Calculated properties

CrBaSe2F (P21/m, #11), for T = 300 K by DFT (r2SCAN) -> median speed (heat carriers along the best direction) 1.7 km/s, median lifetime (heat carriers along the best direction) 5.4 ps
Ba2GeTe2S2 (P21/m, #11) by r²SCAN+rVV10 -> isochoric specific heat at 298 K 0.248 J/(g K)
Ca2BN2Cl (Pnma, #62) by DFT (r2SCAN) -> electronic permittivity 3.50, ionic permittivity 4.85, refractive index 1.87, birefringence 0.137, reflectance below the gap 0.092, electronic polarisability 11.0 Å³ per formula unit
CuDy3SiSe7 (P63, #173) by DFT (r2SCAN) (remark: signs depend on the cell's orientation) -> piezoelectric strain coefficient (d14) -2.4 pC/N, piezoelectric strain coefficient (d15) -9.9 pC/N, piezoelectric strain coefficient (d31) -18.1 pC/N, piezoelectric strain coefficient (d33) 49.8 pC/N
CrPS4 (C2/m, #12), for T = 600 K by r²SCAN+rVV10 -> lattice thermal conductivity (a) 8.3 W/(m K), lattice thermal conductivity (b) 5.5 W/(m K), lattice thermal conductivity (c) 0.95 W/(m K)
Ca2MnO3 (Immm) by r²SCAN+U (remark: without LO-TO splitting) -> highest zone-center phonon 446 cm-1
Y3ONS2 (C2/m, #12), for T = 300 K by DFT (r2SCAN) -> median speed (heat carriers along the best direction) 2.2 km/s, median lifetime (heat carriers along the best direction) 14 ps
VFeSbO6 (P42nm, #102), for T = 600 K by r²SCAN+U -> frequency below which heat is carried in 100 nm grains (50%) 113 cm-1, frequency below which heat is carried in 100 nm grains (90%) 296 cm-1
CrAl6Sr4O16 (I-4m2, #119), n-type carriers by HSE06 + SOC (remark: The electrons are so heavy that they may hop rather than move in bands, which the calculation assumes) -> Seebeck coefficient at 600 K (doping 1e+18 per cm³) -724 μV/K, Seebeck coefficient at 600 K (doping 1e+19 per cm³) -526 μV/K, Seebeck coefficient at 600 K (doping 1e+20 per cm³) -327 μV/K, Seebeck coefficient at 600 K (doping 1e+21 per cm³) -121 μV/K
cubic Hf3N4 by DFT (r2SCAN) -> Frohlich mass (hole) 0.80 m_e, Frohlich mass (electron) 0.40 m_e
La2OSeF2 (P63/m) by DFT (r2SCAN) -> mean longitudinal polar phonon 44 meV
Mg6SeS5 (C2/m), electrons by r²SCAN + SOC -> Seebeck coefficient at 900 K (doping 1e+18 per cm³) -601 μV/K, Seebeck coefficient at 900 K (doping 1e+19 per cm³) -404 μV/K, Seebeck coefficient at 900 K (doping 1e+20 per cm³) -214 μV/K, Seebeck coefficient at 900 K (doping 1e+21 per cm³) -71 μV/K